{"formula": "Cu24As7S32At", "sg": "P-42m", "xc": "r²SCANh", "formation energy [eV per atom]": -0.3}
{"formula": "GdBaO2F", "sg": "Imma", "xc": "r2SCAN", "formation energy [eV per atom]": -3.6}
{"formula": "Cs3K3Ba4Ta2O12", "sg": "F222", "xc": "r²SCAN+rVV10", "formation energy [eV per atom]": -2.6}
{"formula": "Ti8N7", "sg": "C2/m", "xc": "r2SCAN", "formation energy [eV per atom]": -1.9}
{"formula": "PrRuSi", "sg": "P4/nmm", "xc": "PBEsol", "formation energy [eV per atom]": -0.8}
{"formula": "MgK2Br4", "sg": "Pbam", "xc": "r²SCAN+rVV10", "formation energy [eV per atom]": -1.9}
{"formula": "SnRb3Br6", "sg": "R-3", "xc": "r²SCAN+rVV10", "formation energy [eV per atom]": -1.5}
{"formula": "KAgIn2S4", "sg": "I-42m", "xc": "PBEsol", "formation energy [eV per atom]": -0.6}